Computed values

* CoInTi2 (space group P-1): DFT-HSE06 density of states within about 0.4 eV of the Fermi level 0.567 states/eV per atom
* GePdTe (space group P213), neutral germanium-on-tellurium antisite (Ge_{Te}), relative to the pure elements, supercell of 24 atoms: DFT-r2SCAN formation energy 0.96 eV
* (11-20) NiO6SrTe surface (space group P312), film thickness 7.5 Å: DFT-PBEsol (remark: doubtful: the cells may be in different spin or electronic states, so their differences needn't come from the stated change) surface energy 1.38 J/m²
* Ga2Ru3V3 (space group R3m): DFT-r2SCAN formation energy -0.44 eV per atom
* CoCu2In2 (space group Fmmm): DFT-r2SCAN density of states within about 0.4 eV of the Fermi level 0.405 states/eV per atom, spin polarisation near the Fermi level -15.86 %, largest spin moment on one atom 1.858 μB
* enargite-type Cu3S4Sb: r²SCAN+rVV10+SOC density of states within about 0.4 eV of the Fermi level 0.206 states/eV per atom
* 1T-PtS2 (space group P-3m1), Re substituting for Pt, 1 in 9: GW (G0W0@r²SCAN) calculated widest gap near the Fermi level 0.973 eV, calculated gap between filled and empty levels 0.973 eV [expt.: undoped PtS2 (P-3m1): band gap = 0.95 eV (layer-type structure)]
* (100) ordered Cd0.4Zn0.6S0.2Se0.8 surface (space group C2), film thickness 13.7 Å: PET-OMAD-S (machine-learned potential) surface energy 0.69 J/m²
* ordered AlP0.5As0.25Sb0.25 (space group Amm2), tellurium-for-arsenic substitution (Te_{As}), 1 out of 6: DFT (LDA) (remark: doubtful: it includes the strain energy of another functional's geometry) substitution energy 0.79 eV
* AsSbSnZn (space group I212121), indium-for-tin substitution (In_{Sn}), 1 out of 8: DFT-r2SCAN lattice constant a 6.064 Å, lattice constant b 6.064 Å, lattice constant c 12.29 Å, mean distance from the doped site to its 4 nearest neighbours 2.731 Å, change in volume per atom -0.431 %
* (100) AgBaSn surface (space group P4/nmm), film thickness 12.2 Å: r²SCAN+SOC work function 3.01 eV
* ordered In0.875Al0.125As (space group R3m), neutral interstitial indium (In_{i}), relative to the pure elements, supercell of 48 atoms: DFT-r2SCAN formation energy 2.73 eV
* Rb2TlBr3 (space group Immm), (001) surface, 7.2 Å film: DFT-HSE06 electron affinity 1.12 eV
* CdGa2GeN4 (space group I-42m): DFT-r2SCAN elastic constant C44 131.2 GPa, Poisson's ratio (Hill average) 0.283, longitudinal speed of sound in a polycrystal 6.837 km/s, transverse speed of sound in a polycrystal 3.760 km/s, elastic Debye temperature 541.0 K
* AuBiSr (space group P63/mmc): r²SCAN-L calculated gap between filled and empty levels 0.000 eV
* Al4In3P4Sb3 (space group R3m), neutral vacancy on the antimony sublattice (V_{Sb}) (site 2 of 3), supercell size: 42 atoms: DFT-HSE06 density of states within about 0.4 eV of the Fermi level 0.083 states/eV per atom
* Cu5RuTi6 (space group Cm), neutral vacancy on the titanium sublattice (V_{Ti}) (site 3 of 4), supercell size: 36 atoms: DFT-r2SCAN density of states within about 0.4 eV of the Fermi level 0.802 states/eV per atom
* Pd2TaZn (space group P4/mmm): DFT-PBEsol lowest optical phonon at the zone centre (negative if imaginary) 115.1 cm⁻¹
* Hf3Si2 (space group P4/mbm), Mg substituting for Hf (4-fold site), 1 in 24: MS0 (remark: doubtful: it includes the strain energy of another functional's geometry) substitution energy 1.11 eV
* Y7Ni2Se2 (space group Imm2): DFT-PBEsol formation energy -0.84 eV per atom
* (010) Au2Ca2GaMg3 surface (space group Cm), film thickness 10.9 Å: DFT-r2SCAN mean distance to the nearest neighbour 2.789 Å, distance between the film's outermost nuclei 8.941 Å, shortest distance between two atoms 2.625 Å
* C4NbTa4 (space group I4/m), boron-for-carbon substitution (B_{C}), 1 out of 16: r²SCAN+rVV10 substitution energy 0.30 eV
* ScMnGe (space group P4/nmm): PET-OMat-S (machine-learned potential) elastic constant C44 56.68 GPa, Poisson's ratio (Hill average) 0.272, longitudinal speed of sound in a polycrystal 5.549 km/s, transverse speed of sound in a polycrystal 3.107 km/s, elastic Debye temperature 402.5 K
* 8H-SiC (space group P63mc): DFT-HSE06 calculated widest gap near the Fermi level 2.752 eV, calculated gap between filled and empty levels 2.752 eV [expt.: band gap = 2.86 eV (8H, indirect, exciton gap)]